Computed values

[r2SCAN + one-dimensional multiphonon theory with HSE06 coupling] diamond cubic Si (space group Fd-3m), Mg on Si's site, net spin 2 μB at charge 0 and 1 μB at charge -1 (remark: the spin is unsure; the carrier changes its orbital on the way; from an extrapolated curve; other routes probably dominate; such values missed their lab check badly, and real capture can be far faster): σp(T = 300 K) for direct multiphonon capture of a hole at a defect of charge -1 = 5.2e-17 cm²
[HSE06 + one-dimensional multiphonon theory] monoclinic HfO2 (space group P21/c), interstitial B, net spin 1 μB at charge +2 and 0 μB at charge +1, in a metastable form at charge +1 (remark: one charge is never the lowest (negative U); other routes probably dominate; near or past the s-wave limit, so it only shows fast capture; such values missed their lab check badly, and real capture can be far faster): direct NMP electron capture cross section, 300 K, charge state +2 = 8e-15 cm², direct NMP electron capture cross section, 150 K, charge state +2 = 8e-15 cm², direct NMP electron capture cross section, 450 K, charge state +2 = 9.3e-15 cm², electron trapping coefficient at 300 K via direct multiphonon emission, trap charge state +2 prior to capture = 7.5e-08 cm³/s, Eσ for electron capture near 300 K, initial charge state q = +2 = 0.01 eV
[HSE06 + one-dimensional multiphonon theory] sapphire (Al2O3), Fe(Al), net spin 3 μB at charge +2 and 2 μB at charge +1 (remark: such values missed their lab check badly, and real capture can be far faster): σp(T = 300 K) for direct multiphonon capture of a hole at a defect of charge +1 = 1e-19 cm², σp(T = 150 K) for direct multiphonon capture of a hole at a defect of charge +1 = 1.4e-20 cm², σp(T = 450 K) for direct multiphonon capture of a hole at a defect of charge +1 = 2.4e-19 cm², hole trapping coefficient at 300 K via direct multiphonon emission, trap charge state +1 prior to capture = 8e-13 cm³/s, activation energy of the hole capture cross section near 300 K for charge state +1 = 0.06 eV
[HISS + one-dimensional multiphonon theory with HSE06 coupling] β-Si3N4, V(Si)-V(N) pair, on the N site with 3 Si neighbours at a mean 1.74 Å, net spin 0 μB at charge -1 and 1 μB at charge -2, in a metastable form at charge -2 (remark: a lower electronic state was found; one charge is never the lowest (negative U); one vibration describes it poorly; near or past the s-wave limit, so it only shows fast capture; such values missed their lab check badly, and real capture can be far faster): σp(T = 300 K) for direct multiphonon capture of a hole at a defect of charge -2 = 1.9e-13 cm²
[HSE06 + one-dimensional multiphonon theory] InGaZnO4 (space group P2/m), Pt on Ga's site, with its cations ordered, net spin 1 μB at charge +2 and 0 μB at charge +1 (remark: other routes probably dominate; depends on where the coupling is taken; such values missed their lab check badly, and real capture can be far faster): direct NMP electron capture cross section, 300 K, charge state +2 = 1.5e-22 cm², direct NMP electron capture cross section, 150 K, charge state +2 = 5.3e-24 cm², direct NMP electron capture cross section, 450 K, charge state +2 = 2.5e-21 cm², electron trapping coefficient at 300 K via direct multiphonon emission, trap charge state +2 prior to capture = 3.5e-15 cm³/s, Eσ for electron capture near 300 K, initial charge state q = +2 = 0.17 eV
[HISS + one-dimensional multiphonon theory with HSE06 coupling] α-GaN, Li(Ga), net spin 2 μB at charge 0 and 1 μB at charge -1 (remark: from an extrapolated curve; near or past the s-wave limit, so it only shows fast capture; such values missed their lab check badly, and real capture can be far faster): σp(T = 300 K) for direct multiphonon capture of a hole at a defect of charge -1 = 4.6e-13 cm²
[HSE06 + one-dimensional multiphonon theory] α-quartz SiO2, H(i)-B(Si) pair, net spin 1 μB at charge +1 and 0 μB at charge 0 (remark: one vibration describes it poorly; from an extrapolated curve; near or past the s-wave limit, so it only shows fast capture; such values missed their lab check badly, and real capture can be far faster): σp(T = 300 K) for direct multiphonon capture of a hole at a defect of charge 0 = 2e-19 cm², σp(T = 150 K) for direct multiphonon capture of a hole at a defect of charge 0 = 6.9e-23 cm², σp(T = 450 K) for direct multiphonon capture of a hole at a defect of charge 0 = 4e-18 cm², hole trapping coefficient at 300 K via direct multiphonon emission, trap charge state 0 prior to capture = 1.1e-12 cm³/s, activation energy of the hole capture cross section near 300 K for charge state 0 = 0.22 eV
[DD-r2SCAN + one-dimensional multiphonon theory with HSE06 coupling] 4H-SiC, Ga(Si), on the hexagonal site of Si, net spin 1 μB at charge 0 and 0 μB at charge -1 (remark: from an extrapolated curve; near or past the s-wave limit, so it only shows fast capture; such values missed their lab check badly, and real capture can be far faster): σp(T = 300 K) for direct multiphonon capture of a hole at a defect of charge -1 = 1.4e-12 cm²
[DD-r2SCAN + one-dimensional multiphonon theory with HSE06 coupling] diamond-cubic Ge (space group Fd-3m), Co on Ge's site, net spin 2 μB at charge -1 and 3 μB at charge -2 (remark: depends on the cell's size; this level is far from its measurements; other routes probably dominate; such values missed their lab check badly, and real capture can be far faster): direct NMP electron capture cross section, 300 K, charge state -1 = 1.8e-23 cm²
[DD-r2SCAN + one-dimensional multiphonon theory with HSE06 coupling] sinoite (Si2N2O), V(O), net spin 0 μB at charge +2 and 1 μB at charge +1 (remark: one charge is never the lowest (negative U); from an extrapolated curve; other routes probably dominate; such values missed their lab check badly, and real capture can be far faster): direct NMP electron capture cross section, 300 K, charge state +2 = 2.6e-24 cm²
[DD-r2SCAN + one-dimensional multiphonon theory with HSE06 coupling] beta-Ga2O3, N(i), net spin 0 μB at charge +3 and 1 μB at charge +2, in a metastable form at charge +3 (remark: the same atoms are lower as another defect; the host also self-traps holes; the repulsion is overstated; such values missed their lab check badly, and real capture can be far faster): σp(T = 300 K) for direct multiphonon capture of a hole at a defect of charge +2 = 2.4e-24 cm²